Calculated properties

With r2SCAN ΔSCF on r2SCAN+rVV10 geometries, we obtain for a surface O atom (bonded to 2 Zn, and to Zn of the adsorbate; 0.2 Å above the adsorbate-free surface's top heavy atom) beside the adsorbed product of the step O-ZnMe* + H2O → O-Zn(OH)* + CH4 (earlier: ZnMe2 binds at O-H and loses Me as CH4) on hydroxylated wurtzite ZnO(0001) surface with 5.6 OH per nm² in bridge sites (coverage 0.92 per nm²) (remark: its lab check passed, but had no case like this; the slab has an unscreened polarization field; the product may have lower forms) a final-state relaxation term in BE(O 1s) − BE(substrate O 1s) of -0.10 eV. With PBEsol ΔSCF on HSE06 geometries, we obtain for an O atom (bonded to 1 H at 0.96 Å, 1 Si at 1.68 Å and 1 Hf at 2.24 Å; bonded to the added H; 1.6 Å into the amorphous SiO2 from the interface) at interstitial H (charge +1; 2.0 Å into the amorphous SiO2 from the interface) in a stack of amorphous Hf0.5Zr0.5O2 on amorphous SiO2 (remark: atoms' shifts narrowly missed their lab check; one small model of the interface; includes this model's interface dipole) a ΔBE(O 1s), final-state component, w.r.t. avg. BE inside defect-free a-Hf0.5Zr0.5O2 of 1.73 eV.